| Formula | Space group | Case | Method | Result |
|---|---|---|---|---|
| CuFe(CN)2 | R3m | - | r2SCAN | magnetic moment 0.50 μB per atom |
| Sn3Ge2O10 | P21/c | compare: mixture | LDA | LDA equilibrium volume 10.56 Å³/atom; LDA formation energy -1.947 eV/atom |